When Sr4Zn [I4/mmm] (+2.4% biaxial strain in the (100) plane) is calculated with BEEF-vdW, the electronic DOS in a window of about ±0.2 eV centered on the Fermi energy is 1.121 states/eV per atom, the strain energy is 5.775 meV atom⁻¹ and the avg. in-plane stress (+ = tension) is 0.844 GPa.

When Ge7SSe5Te [R3m] is calculated with PET-OMAD-S (machine-learned potential), the incompressibility is 43 GPa.

When Sc4Sb2GeP [P-3m1] is calculated with DFT (PBEsol), the incompressibility is 81 GPa.

We ran r2SCAN meta-GGA on Ta2NbMo3 [R-3m] and found that its C33 is 337.2 GPa, its C44 is 66.42 GPa, its Hill-averaged Poisson ratio is 0.356, its speed of sound (longitudinal, polycrystalline) is 5.265 km s⁻¹, its transverse acoustic velocity vT in polycrystalline form is 2.490 km s⁻¹ and its ΘD (elastic) is 322.2 K.

When C5H4I2OS2 [C2/c] is calculated with HSE06+D3(BJ), the calculated minimum direct energy gap is 2.956 eV, the directionally averaged hole effective mass (harmonic mean) is 0.852 m_0, the shear modulus (VRH average) is 7.53 GPa, the isotropic Young's modulus in the Voigt–Reuss–Hill (VRH) scheme is 18.73 GPa and the Hill-averaged Poisson ratio is 0.244.

Measurements on PbS (cubic, Fm-3m) at ambient pressure find a density of 7.6 g/cm³ (298 K). When B2 PbS (at 3 GPa) is calculated with r2SCAN meta-GGA, the unit-cell parameter a is 3.582 Å, the mass per unit volume is 8.642 g/cm^3, the mean distance to the closest neighbouring atom is 3.102 Å, the smallest first-neighbour distance of sulfur is 3.102 Å, the longest S–neighbour distance in the first coordination sphere is 3.102 Å and the dilatation ΔV/V is -4.403 %.

When GaAlPSb [P3m1] is calculated with DFT (PBEsol) (remark: without LO-TO splitting), the maximum zone-center phonon frequency (no LO-TO splitting) is 416 cm^-1.

When Sr2In [P-62m] is calculated with WC, the shear modulus (VRH average) is 10.80 GPa, the isotropic Young's modulus in the Voigt–Reuss–Hill (VRH) scheme is 28.36 GPa, the C11 is 40.23 GPa, the C12 is 18.09 GPa, the C13 is 21.50 GPa and the C33 is 27.98 GPa.

When Zn4P6N12O [I-43m] is calculated with SCAN, the calculated bandgap is 3.42 eV.

When Sn4CSi3 [Amm2] (+0.5% biaxial strain in the (001) plane) is calculated with r2SCAN meta-GGA, the electronic DOS in a window of about ±0.2 eV centered on the Fermi energy is 0.085 states/eV per atom, the strain energy is 0.400 meV atom⁻¹ and the avg. in-plane stress (+ = tension) is 0.577 GPa.

We ran SevenNet-l3i5 (machine-learned potential) on Mg2TiSiN4 [Pmc21] and found that its incompressibility is 144 GPa.

We ran r2SCAN meta-GGA on Sb3Ga3P2As4 [P3m1] (remark: doubtful: it relaxed to a cell whose proportions differ from the given one's by over 8%) and found that its formation energy from the elements is -0.02 eV/atom.

When HgGaCl4 [P-1] (+2.4% uniaxial strain along [100]) is calculated with evGW@r2SCAN, the calculated bandgap is 5.90 eV.

We ran MACE-MPA-0 (machine-learned potential) on U3RuRh2Sn3 [P-6] and found that its volume is 20.9 Å³ per atom.

We ran HISS on Zr6CBi [R-3] and found that its electronic DOS in a window of about ±0.2 eV centered on the Fermi energy is 0.295 states/eV per atom, its shear modulus (VRH average) is 66.71 GPa, its isotropic Young's modulus in the Voigt–Reuss–Hill (VRH) scheme is 168.6 GPa, its C11 is 209.7 GPa, its C12 is 69.06 GPa and its C13 is 75.56 GPa.

When ZrPt2S6 [C2/m] (-1% uniaxial strain along [010]) is calculated with HSE06+D3, the calculated bandgap is 1.88 eV.